## RuNbAs (P-62m)
r2SCAN results
density of states at the Fermi energy: 0.75 per eV per atom

## In2Sc6O (Fm-3m)
r2SCAN results
density of states at the Fermi energy: 0.72 per eV per atom

## GaPtCa2O6 (P2_1/c)
r2SCAN results
density of states at the Fermi energy: 0.42 per eV per atom

## Al2Au9Ca3 (Immm)
r2SCAN results
density of states at the Fermi energy: 0.29 per eV per atom

## Al3AgBa2 (Cm)
r2SCAN results
density of states at the Fermi energy: 0.59 per eV per atom

## GaNiCoZr (F-43m)
r2SCAN results
density of states at the Fermi energy: 0.18 per eV per atom

## cubic VPbO3 (Pm-3m)
r2SCAN+U results
density of states at the Fermi energy: 0.30 per eV per atom

## Pt5BaGe2 (Immm)
r2SCAN results
density of states at the Fermi energy: 0.33 per eV per atom

## Pd4As (P-42_1c)
r2SCAN results
density of states at the Fermi energy: 0.51 per eV per atom

## Zn2Rh2La (I4/mmm)
r2SCAN results
density of states at the Fermi energy: 0.35 per eV per atom

## KPtGe2 (Cmcm)
r2SCAN results
density of states at the Fermi energy: 0.34 per eV per atom

## Cu4Mg3Ca2 (C2/m)
r2SCAN results
density of states at the Fermi energy: 0.37 per eV per atom

## Sn3Zr5Se (P6_3/mcm)
r2SCAN results
density of states at the Fermi energy: 0.36 per eV per atom

## Mn2MoB4 (Immm)
r2SCAN results
density of states at the Fermi energy: 0.32 per eV per atom

## HfMgSc2P4 (P2/m)
r2SCAN results
density of states at the Fermi energy: 0.11 per eV per atom

## ZnMgY (Pnma)
r2SCAN results
density of states at the Fermi energy: 0.47 per eV per atom

## BaBiSb (Cmcm)
r2SCAN+rVV10 results
density of states at the Fermi energy: 0.26 per eV per atom

## InSc3B4 (Pmmm)
r2SCAN results
density of states at the Fermi energy: 0.36 per eV per atom

## TaNb14Au (P4/mmm)
r2SCAN results
density of states at the Fermi energy: 0.90 per eV per atom

## Cu2AgSbSe4 (I-42m)
r2SCAN results
density of states at the Fermi energy: 0.049 per eV per atom

## Sc4GeCAs (I4mm)
r2SCAN results
density of states at the Fermi energy: 0.64 per eV per atom

## AuPd8Fe2 (C2/m)
r2SCAN results
density of states at the Fermi energy: 0.62 per eV per atom

## Mn2CuCsI8 (P-3)
r2SCAN+U+rVV10 results
density of states at the Fermi energy: 0.36 per eV per atom

## Ru5NbTi4 (P4/mmm)
r2SCAN results
density of states at the Fermi energy: 0.35 per eV per atom

## Al3ZnSr (I4mm)
r2SCAN results
density of states at the Fermi energy: 0.24 per eV per atom

## Al9Pd3Sc2 (C2/c)
r2SCAN results
density of states at the Fermi energy: 0.32 per eV per atom

## AuAgPt2Mg4 (R-3m)
r2SCAN results
density of states at the Fermi energy: 0.30 per eV per atom

## GaIn3Nb12 (Pmmm)
r2SCAN results
density of states at the Fermi energy: 1.38 per eV per atom

## Sn3GaV12 (Pmmm)
r2SCAN results
density of states at the Fermi energy: 0.65 per eV per atom

## Mg3Au (P63cm)
r2SCAN results
density of states at the Fermi energy: 0.28 per eV per atom

## LaPt2Al4Si (P4/nmm)
r2SCAN results
density of states at the Fermi energy: 0.38 per eV per atom

## Heusler AlMnIr2
r2SCAN results
density of states at the Fermi energy: 0.44 per eV per atom